First-principles data

compound  symmetry  case  functional  remark  result
amorphous ternary oxide containing gallium and zinc in a mole ratio of 2 to 1  -  O atom (neighbours Ga at 1.85 Å (which has 3 O), Ga at 1.92 Å (5 O), Ga at 1.99 Å (5 O); 3.5 Å from the defect) at an O vacancy holding one H (charge -1; as H on metal; the missing O was bonded to 2 Ga and 2 Zn; nearest metals Ga at 1.8 Å, Zn at 2.1 Å, Zn at 2.1 Å, Ga at 2.4 Å and Ga at 3.3 Å)  r²SCAN  not checked against measurements; a learned potential made the glass; metals trap two of the electrons; includes a lasting rearrangement of the glass; without the cell's charged background, about 0.2 eV higher per unit of positive charge; with the core hole its sign may differ  initial-state O 1s core-level binding energy shift relative to the O average in the defect-free film -0.63 eV; O 1s binding energy shift without final-state effects, relative to the same atom in the absence of the defect -0.69 eV
HfO2/SiO2/Si(001) stack with La doping in the dielectric  -  Hf atom (bonded to 6 O at 2.03 to 2.11 Å; 5.3 Å into the amorphous HfO2 from the SiO2/HfO2 interface nearest the channel's lower face) in a stack  HSE06  one small model of the interface  IAO atomic charge of hafnium in the electronic ground state 1.52 e
pristine (101) facet of anatase TiO2  -  surface Ti atom (bonded to 5 O, and to N of the adsorbate; 0.6 Å below the adsorbate-free surface's top heavy atom; one of 3 alike) beside the adsorbed product of the step Ta(NMe2)5 → Ta(NMe2)4* + NMe2*, areal coverage of 0.86 per square nanometer  r²SCAN on r²SCAN+rVV10 geometries  the product may have lower forms  ground-state Bader charge of Ti 2.28 e
the reaction MoH2Cp2* + H* → MoHCp2* + H2* on Si-terminated Mo5Si3(110)  -  -  harmonic transition-state theory on r²SCAN+rVV10//rev-vdW-DF2  the same calculation in rev-vdW-DF2 missed its lab check on barriers; a lower path, on which other bonds change too, may exist  log10(kf/s⁻¹) at 200 °C, per site at unit coverages -6.0; log10(kf/s⁻¹) at 300 °C, per site at unit coverages -2.6; log10(kf/s⁻¹) at 400 °C, per site at unit coverages -0.2; log10 of the backward rate constant in site⁻¹ s⁻¹ at 300 °C and unit coverages -3.9
In(CH3)3/GaP(110) (clean surface)  -  coverage 0.80 per nm², reacted: split into InC2H6 (on P) and CH3 (on Ga), 1 In-C bond opened  HSE06-D3//r²SCAN+rVV10  the same calculation in r2SCAN+rVV10 missed its lab check; other products may be lower  energy change on reactive adsorption of the gas-phase molecule (negative if exothermic) -2.16 eV
bare TiN(100)  -  ordered monolayer of the phosphonic acid C12H24F3O3P (R-PO(OH)2 → RPO3H* + ½ H2, R = 12,12,12-trifluorododecyl), 3.74 molecules per nm², 1 per cell  BEEF-vdW on rev-vdW-DF2 geometries  this kind of calculation missed its lab check; such changes were mostly too negative  ΔΦ 1.35 eV
amorphous HfO2 on amorphous In3GaZn2O8  -  In atom (bonded to 4 O at 2.17 to 2.31 Å and 1 Zn at 2.65 Å; 1.9 Å from the defect's centre; 1.4 Å into the amorphous In3GaZn2O8 from the interface) at an O vacancy (charge 0; 0.4 Å into the amorphous HfO2 from the interface) in a stack  r²SCAN ΔSCF on HSE06 geometries  atoms' shifts narrowly missed their lab check; one small model of the interface  In 3d chemical shift from the average binding energy in the bulk-like region of the amorphous In3GaZn2O8 in the absence of the defect -0.65 eV
production of NiPr2⁻ plus MgH by dissociative attachment of a free electron to vapor-phase MgH(NiPr2)  -  -  ωB97M-V//ωB97X-D3(BJ)  not checked against measurements  reaction threshold energy from thermochemistry at 0 K 2.41 eV
Ge substituting for Si close to the interface of SiO2 with the polar 4H-SiC surfaces  -  1.1 Å into the amorphous SiO2 from interface 2, the C face, (000-1), of 4H-SiC against SiO2, at a site bonded to 1 C + 3 O  TASK  one site in one model; shallow levels aren't counted  equilibrium defect charge for any Fermi-level position in the band gap of 4H-SiC 0.00 e
Cl diffusion along the Σ13 (431)[-111] symmetric tilt grain boundary in fcc Cu  -  -  RPBE  the same calculation in r2SCAN missed its lab check  Em of the substitutional Cl–Cu vacancy pair along [-111] 1.11 eV; Em of the substitutional Cl–Cu vacancy pair along [2-57] 1.11 eV; Em(Cl_i) along [2-57], interstitial or interstitialcy 1.40 eV
Ag (silver)  Fm-3m  antimony substitutional  RPBE on r²SCAN geometries  not checked against measurements  heat of solution of Sb from bulk antimony 0.27 eV
β-gallium oxide  -  vacancy–sulfur complex (V_{Ga}–S_{O}), Ga site: 4-fold O coordination, mean distance 1.84 Å, O site: 3-fold Ga coordination, mean distance 1.87 Å, net moment 1 μB (q = +2) and 0 μB (q = +1), metastable geometry for q = +1  DD-r²SCAN  it has rearranged away from the named sites; one charge is never the lowest (negative U); the same atoms are lower as another defect  total mass-weighted distortion ΔQ (+2/+1) 4.59 amu^½ Å; largest shift in atomic position between the relaxed +2 and +1 charge states 0.35 angstrom